With transition-state theory on r²SCAN+rVV10 (no better than guessing on published processes), we obtain for the initial uptake of Mo(CO)6 after the inhibitor benzotriazole (100 Pa; a full layer wherever it stays) on pristine Mo(110) compared with an amorphous Si3N4 surface carrying 4.3 NH2 and 4.3 NH groups per nm² (precursor supplied at 10 Pa) (remark: this method missed its lab check on sticking probabilities; first steps on ideal surfaces, not a film's selectivity; one patch of a glass that a learned potential made; the limits are for a further step that takes 1 s or no time; the slab has a lower form; this approach missed its lab check on selectivity; uptake on Mo(110) is rough) a lower limit of log10 of the uptake rate on Mo(110) over that on Si3N4 (350 °C) of 11.4 and a upper limit of log10 of the uptake rate on Mo(110) over that on Si3N4 (350 °C) of 13.7.